| formula | system | functional | remark | result |
|---|---|---|---|---|
| α-cristobalite SiO2(101) with 4.9 single silanols per nm² | reaction O-SiH(NMe2)2* + OH → O-Si(NMe2)2(OH)* + H (ligand's substitution by a radical; following O-H* + SiH(NMe2)3 → O-SiH(NMe2)2* + HNMe2; the grafted Si is bonded to one O of the surface), 1.63 nm² cell | rev-vdW-DF2//r2SCAN+rVV10 | not checked against measurements | overall reaction energy, from separated reactants to separated products -1.56 eV; reaction energy for the lowest-energy site found, between separated reactants and separated products -1.83 eV; E(adsorbed products) − E(separated reactants), before desorption -1.77 eV; energy required to desorb the gaseous product 0.22 eV |
| amorphous InGaZnO4 quenched at 3 K/ps | O atom (of a hydroxyl; neighbours In at 2.22 Å (which has 6 O), In at 2.25 Å (6 O), Zn at 2.32 Å (5 O); H at 0.976 Å; 0.98 Å from the defect) at interstitial H (charge +1; as a hydroxyl; nearest metals Zn at 2.3 Å, In at 2.7 Å, In at 2.7 Å, In at 2.8 Å and Zn at 3.0 Å) | LAK ΔSCF on r2SCAN geometries | a learned potential made the glass; without the cell's charged background, about 0.2 eV higher per unit of positive charge | O 1s core-level shift (CLS) from the mean O binding energy in the pristine film 1.16 eV |
| glassy In2O3 | O atom (bonded to 4 In; 3.01 Å from the defect) at interstitial H (charge +1; as a hydroxyl; nearest metals In at 2.6 Å, In at 2.8 Å, In at 2.9 Å, In at 3.2 Å and In at 3.3 Å) | DFT-r2SCAN | not checked against measurements; a learned potential made the glass; without the cell's charged background, about 0.2 eV higher per unit of positive charge; with the core hole its sign may differ | O 1s XPS binding energy shift (initial-state approximation) referenced to the mean of all O sites in the defect-free film 0.51 eV; initial-state contribution to the O 1s binding energy shift, referenced to the same atom with no defect present 0.07 eV |
| fourth transition state in the aqueous cleavage of the Si-N bond of Si(NH2)2-NH in the ring Si(NH2)2NH(SiH2NH)2 (a cluster model of silicon nitride) by acid hydrolysis with H3O⁺ | 3 further explicit waters, etchant at 1 mol/L, associative path; at this point: H transfer | ωB97M-V/SMD//B3LYP-D4 | - | Wiberg bond order between the central Si and the leaving N 0.53; partial charge on the central Si from IAO population analysis 1.75 e; q_IAO(leaving N) -1.01 e |
| hcp Ru (21-31) twin boundary, O segregant | solute coverage of one atom per 0.93 nm² | DFT-r2SCAN | this method missed its lab check | solute binding energy at the most stable site relative to an interstitial site in bulk Ru, negative if bound -2.07 eV |
| amorphous ternary oxide containing gallium and zinc in a mole ratio of 1 to 2 | O atom (neighbours Ga at 1.93 Å (which has 3 O), Zn at 1.99 Å (4 O), Zn at 2.00 Å (4 O), Zn at 2.08 Å (3 O); 2.46 Å from the defect) at an O vacancy holding one H (charge 0; as H on metal; the missing O was bonded to 1 Ga and 3 Zn; nearest metals Zn at 1.7 Å, Zn at 1.9 Å, Zn at 2.3 Å, Ga at 2.7 Å and Zn at 3.3 Å) | HSE06 on r2SCAN geometries | not checked against measurements; a learned potential made the glass; this form is never the stable one in HSE06 | ¹⁷O isotropic hfcc -73.1 MHz; smallest-magnitude ¹⁷O A-tensor principal component -61.4 MHz; principal ¹⁷O HFCC (middle in magnitude) -61.7 MHz; principal ¹⁷O hyperfine coupling constant of largest magnitude -96.1 MHz |
| SiICH2CHCH2(ads) → SiCH2CHCH2(ads) + I(ads) on Ni-terminated δ-Ni2Si(100) (axes b < a < c) | - | harmonic transition-state theory on RPBE//rev-vdW-DF2 | - | lg(k_fwd/s⁻¹) at 200 °C 11.9; lg(k_fwd/s⁻¹) at 300 °C 12.0; lg(k_fwd/s⁻¹) at 400 °C 12.1; log10 of the reverse rate coefficient in s⁻¹ per surface site at 300 °C, for unit coverages of the reacting species 6.9 |
| gas-phase ion-pair formation e⁻ + SnCl4(SMe2) → SnCl4⁻ + Me2S⁺ + e⁻ | - | B2GP-PLYP-D3(BJ)//ωB97X-D3(BJ) | not checked against measurements | minimum energy thermochemically required for the reaction at 0 K 6.62 eV |